Computed values

* T-phase (P42/nmc) HfO2 (101) film with 6 layers of metal ions and vacuum on both sides, indexed on a 3.6 × 3.6 × 5.2 Å cell, bare, doped with 1 Nb for Hf and 1 N for O per 45 Å² cell, dopants in the outermost cation layer: LDA on r2SCAN+rVV10 geometries (remark: the same calculation in r2SCAN+rVV10 missed its lab check; the doped film is only metastable; the doped film is only metastable with the dopants in the middle) segregation energy from the film's middle (negative if favorable) -0.260 eV per Nb